{"formula": "C6H16N2O10Te2V2", "sg": "No. 2", "xc": "r2SCAN+rVV10", "electrons per atom (filled shells, C 2p)": 3.0, "band centre from the valence band top (filled shells, C 2p) [eV]": -4.39, "electrons per atom (filled shells, O 2p)": 4.9, "band centre from the valence band top (filled shells, O 2p) [eV]": -2.23, "electrons per atom (filled shells, Te 5s)": 1.4, "band centre from the valence band top (filled shells, Te 5s) [eV]": -7.53}
{"formula": "Ac2AlN3", "sg": "Cmce", "xc": "r²SCAN", "field gradient Vzz (Al) [×10²¹ V/m²]": 0.43, "field gradient's asymmetry (Al)": 0.08, "quadrupole coupling size (Al) [MHz]": 1.53, "highest NQR line (Al) [MHz]": 0.458}